Computed values

* cubic ZnCs4Cl6 [No. 229], +3% axial strain in the [001] direction: PW91 computed band gap E_g 3.89 eV
* rhombohedral lithium hexafluorophosphate (LiPF6) [No. 148], (0001) in-plane biaxial strain of +2%: PBE+D4 computed band gap E_g 7.64 eV
* trigonal In4TeSe2S [No. 156]: PBE0@PBE computed band gap E_g 1.43 eV
* orthorhombic GeSi2O6 [No. 21], under an applied pressure of 3 GPa: HSE06 computed band gap E_g 6.66 eV
* B2 AlSc [No. 221], with the lattice vectors of ScPt: rev-vdW-DF2 computed band gap E_g 0.00 eV
* cubic Cd4TeS3 [No. 215], +2.4% axial strain in the [111] direction: HSE06 computed band gap E_g 1.37 eV
* rock-salt tin(II) telluride: rVV10 (remark: doubtful: the gap is so narrow that the bands may be crossed or inverted) computed band gap E_g 0.12 eV [measured: band gap 0.3 eV (rock-salt, 0 K, direct)]
* InAlAsSb [P3m1]: PBE+rVV10L computed band gap E_g 0.00 eV
* hexagonal BaLiAs [No. 187], (0001) in-plane biaxial strain of +2.4%: HSE06 computed band gap E_g 1.20 eV
* monoclinic TiGe2O6 [No. 5]: HSE06 computed band gap E_g 5.99 eV
* tetragonal Zr2PbBaO6 [No. 123]: vdW-DF-C09 computed band gap E_g 3.24 eV
* rhombohedral Al2B3N4P [No. 160]: LDA computed band gap E_g 0.00 eV